Simulation summary

xenon tetrafluoride (No. 87), sheared by +3% between the [001] and [110] axes | TASK | computed band gap: 4.60 eV
Al$_4$NiRu$_2$ (No. 166) | HSE | computed band gap: 0.00 eV